Simulation summary

- Al3Cu4La2Zn in P-4m2, No. 115: DFT-r2SCAN intraband plasma frequency 4.16 eV, rms band velocity at the Fermi level 4.11 ×10⁵ m/s, product of electrical resistivity ρ and carrier mean free path λ 13.0 ×10⁻¹⁶ Ω m², minimum plasma frequency 3.39 eV, maximum plasma frequency 4.50 eV, electrical resistivity times electron mean free path (ρ·λ) for transport along the best axis 11.2 ×10⁻¹⁶ Ω m²
- BiO2Y2 in I4/mmm, No. 139: DFT-r2SCAN intraband plasma frequency 4.80 eV, rms band velocity at the Fermi level 12.3 ×10⁵ m/s, product of electrical resistivity ρ and carrier mean free path λ 26.3 ×10⁻¹⁶ Ω m², minimum plasma frequency 0.29 eV, maximum plasma frequency 5.87 eV, electrical resistivity times electron mean free path (ρ·λ) for transport along the best axis 17.5 ×10⁻¹⁶ Ω m²
- Ni5Pt5W2 in C2/m, No. 12: DFT-r2SCAN intraband plasma frequency 2.72 eV, rms band velocity at the Fermi level 2.21 ×10⁵ m/s, product of electrical resistivity ρ and carrier mean free path λ 17.1 ×10⁻¹⁶ Ω m², minimum plasma frequency 2.34 eV, maximum plasma frequency 2.91 eV, electrical resistivity times electron mean free path (ρ·λ) for transport along the best axis 15.4 ×10⁻¹⁶ Ω m²
- BiO6SnSr2 in P2_1/c, No. 14: DFT-r2SCAN intraband plasma frequency 2.22 eV, rms band velocity at the Fermi level 3.77 ×10⁵ m/s, product of electrical resistivity ρ and carrier mean free path λ 39.0 ×10⁻¹⁶ Ω m², minimum plasma frequency 2.01 eV, maximum plasma frequency 2.45 eV, electrical resistivity times electron mean free path (ρ·λ) for transport along the best axis 32.2 ×10⁻¹⁶ Ω m²
- Co6PdY12 in Im-3, No. 204: DFT-r2SCAN intraband plasma frequency 1.61 eV, rms band velocity at the Fermi level 1.71 ×10⁵ m/s, product of electrical resistivity ρ and carrier mean free path λ 36.4 ×10⁻¹⁶ Ω m², degree of spin polarization of the current -5 %
- As2NiPd2 in Ibam, No. 72: DFT-r2SCAN intraband plasma frequency 4.52 eV, rms band velocity at the Fermi level 5.55 ×10⁵ m/s, product of electrical resistivity ρ and carrier mean free path λ 14.6 ×10⁻¹⁶ Ω m², minimum plasma frequency 3.64 eV, maximum plasma frequency 5.39 eV, electrical resistivity times electron mean free path (ρ·λ) for transport along the best axis 10.6 ×10⁻¹⁶ Ω m²
- B4MnNb in Pbam, No. 55: DFT-r2SCAN intraband plasma frequency 2.61 eV, rms band velocity at the Fermi level 2.69 ×10⁵ m/s, product of electrical resistivity ρ and carrier mean free path λ 20.8 ×10⁻¹⁶ Ω m², minimum plasma frequency 2.31 eV, maximum plasma frequency 2.81 eV, electrical resistivity times electron mean free path (ρ·λ) for transport along the best axis 18.8 ×10⁻¹⁶ Ω m²
- Ge2PtZr2 in P4/mbm, No. 127: DFT-r2SCAN intraband plasma frequency 2.43 eV, rms band velocity at the Fermi level 2.41 ×10⁵ m/s, product of electrical resistivity ρ and carrier mean free path λ 25.1 ×10⁻¹⁶ Ω m², minimum plasma frequency 2.34 eV, maximum plasma frequency 2.59 eV, electrical resistivity times electron mean free path (ρ·λ) for transport along the best axis 21.3 ×10⁻¹⁶ Ω m²
- La6ZnIn5 in Cmmm: DFT-r2SCAN intraband plasma frequency 2.77 eV, rms band velocity at the Fermi level 3.78 ×10⁵ m/s, product of electrical resistivity ρ and carrier mean free path λ 29.4 ×10⁻¹⁶ Ω m², minimum plasma frequency 2.60 eV, maximum plasma frequency 2.98 eV, electrical resistivity times electron mean free path (ρ·λ) for transport along the best axis 28.9 ×10⁻¹⁶ Ω m²
- P3Sc2Ti in C2/m, No. 12: DFT-r2SCAN intraband plasma frequency 3.76 eV, rms band velocity at the Fermi level 5.11 ×10⁵ m/s, product of electrical resistivity ρ and carrier mean free path λ 18.5 ×10⁻¹⁶ Ω m², minimum plasma frequency 3.61 eV, maximum plasma frequency 3.92 eV, electrical resistivity times electron mean free path (ρ·λ) for transport along the best axis 16.9 ×10⁻¹⁶ Ω m²
- BaCo2Ga2 in Fddd, No. 70: DFT-r2SCAN intraband plasma frequency 0.54 eV, rms band velocity at the Fermi level 1.30 ×10⁵ m/s, product of electrical resistivity ρ and carrier mean free path λ 253 ×10⁻¹⁶ Ω m², minimum plasma frequency 0.38 eV, maximum plasma frequency 0.67 eV, electrical resistivity times electron mean free path (ρ·λ) for transport along the best axis 170 ×10⁻¹⁶ Ω m²
- GeMgPt in F-43m, No. 216: DFT-r2SCAN intraband plasma frequency 7.34 eV, rms band velocity at the Fermi level 9.40 ×10⁵ m/s, product of electrical resistivity ρ and carrier mean free path λ 8.78 ×10⁻¹⁶ Ω m²
- Co3Mn in Immm, No. 71: DFT-r2SCAN intraband plasma frequency 6.09 eV, rms band velocity at the Fermi level 5.68 ×10⁵ m/s, product of electrical resistivity ρ and carrier mean free path λ 8.84 ×10⁻¹⁶ Ω m², minimum plasma frequency 5.52 eV, maximum plasma frequency 6.36 eV, electrical resistivity times electron mean free path (ρ·λ) for transport along the best axis 8.36 ×10⁻¹⁶ Ω m²
- GaPtZr in P-62m, No. 189: DFT-r2SCAN intraband plasma frequency 3.23 eV, rms band velocity at the Fermi level 5.79 ×10⁵ m/s, product of electrical resistivity ρ and carrier mean free path λ 27.8 ×10⁻¹⁶ Ω m², minimum plasma frequency 0.82 eV, maximum plasma frequency 5.47 eV, electrical resistivity times electron mean free path (ρ·λ) for transport along the best axis 9.67 ×10⁻¹⁶ Ω m²
- Cu4RhY in F-43m, No. 216: DFT-r2SCAN intraband plasma frequency 3.76 eV, rms band velocity at the Fermi level 3.68 ×10⁵ m/s, product of electrical resistivity ρ and carrier mean free path λ 14.3 ×10⁻¹⁶ Ω m²
- Mg2Pt5Rh in Pbam, No. 55: DFT-r2SCAN intraband plasma frequency 5.57 eV, rms band velocity at the Fermi level 4.51 ×10⁵ m/s, product of electrical resistivity ρ and carrier mean free path λ 7.91 ×10⁻¹⁶ Ω m², minimum plasma frequency 5.42 eV, maximum plasma frequency 5.78 eV, electrical resistivity times electron mean free path (ρ·λ) for transport along the best axis 7.47 ×10⁻¹⁶ Ω m²
- Hf5N2Zr3 in Ibam, No. 72: DFT-r2SCAN intraband plasma frequency 2.86 eV, rms band velocity at the Fermi level 2.63 ×10⁵ m/s, product of electrical resistivity ρ and carrier mean free path λ 17.3 ×10⁻¹⁶ Ω m², minimum plasma frequency 2.45 eV, maximum plasma frequency 3.11 eV, electrical resistivity times electron mean free path (ρ·λ) for transport along the best axis 14.6 ×10⁻¹⁶ Ω m²
- FePS in Pmn2_1, No. 31: DFT-r2SCAN intraband plasma frequency 1.52 eV, rms band velocity at the Fermi level 2.81 ×10⁵ m/s, product of electrical resistivity ρ and carrier mean free path λ 63.2 ×10⁻¹⁶ Ω m², minimum plasma frequency 0.93 eV, maximum plasma frequency 1.79 eV, electrical resistivity times electron mean free path (ρ·λ) for transport along the best axis 47.3 ×10⁻¹⁶ Ω m²
- F6KRb4 in R-3c, No. 167: DFT-r2SCAN intraband plasma frequency 0.43 eV, rms band velocity at the Fermi level 0.33 ×10⁵ m/s, product of electrical resistivity ρ and carrier mean free path λ 96.1 ×10⁻¹⁶ Ω m², minimum plasma frequency 0.36 eV, maximum plasma frequency 0.54 eV, electrical resistivity times electron mean free path (ρ·λ) for transport along the best axis 62.4 ×10⁻¹⁶ Ω m²
- CrB-type GaLa: DFT-r2SCAN intraband plasma frequency 2.32 eV, rms band velocity at the Fermi level 3.02 ×10⁵ m/s, product of electrical resistivity ρ and carrier mean free path λ 32.8 ×10⁻¹⁶ Ω m², minimum plasma frequency 2.17 eV, maximum plasma frequency 2.54 eV, electrical resistivity times electron mean free path (ρ·λ) for transport along the best axis 25.4 ×10⁻¹⁶ Ω m²
- LaNpP4Sr2 in P2/m, No. 10: r2SCAN+rVV10 intraband plasma frequency 1.51 eV, rms band velocity at the Fermi level 3.22 ×10⁵ m/s, product of electrical resistivity ρ and carrier mean free path λ 78.9 ×10⁻¹⁶ Ω m², minimum plasma frequency 0.17 eV, maximum plasma frequency 2.18 eV, electrical resistivity times electron mean free path (ρ·λ) for transport along the best axis 43.6 ×10⁻¹⁶ Ω m²
- Ag2CuZn4 in C2/m, No. 12: DFT-r2SCAN intraband plasma frequency 7.16 eV, rms band velocity at the Fermi level 10.4 ×10⁵ m/s, product of electrical resistivity ρ and carrier mean free path λ 10.8 ×10⁻¹⁶ Ω m², minimum plasma frequency 6.37 eV, maximum plasma frequency 7.67 eV, electrical resistivity times electron mean free path (ρ·λ) for transport along the best axis 9.48 ×10⁻¹⁶ Ω m²
- SrYMn2O6 in Pmn21: r2SCAN+U intraband plasma frequency 2.76 eV, rms band velocity at the Fermi level 4.85 ×10⁵ m/s, product of electrical resistivity ρ and carrier mean free path λ 33.1 ×10⁻¹⁶ Ω m², minimum plasma frequency 2.43 eV, maximum plasma frequency 2.94 eV, electrical resistivity times electron mean free path (ρ·λ) for transport along the best axis 29.7 ×10⁻¹⁶ Ω m²
- AlGa2YZn in I-4m2, No. 119: DFT-r2SCAN intraband plasma frequency 4.36 eV, rms band velocity at the Fermi level 5.43 ×10⁵ m/s, product of electrical resistivity ρ and carrier mean free path λ 16.1 ×10⁻¹⁶ Ω m², minimum plasma frequency 4.15 eV, maximum plasma frequency 4.74 eV, electrical resistivity times electron mean free path (ρ·λ) for transport along the best axis 12.3 ×10⁻¹⁶ Ω m²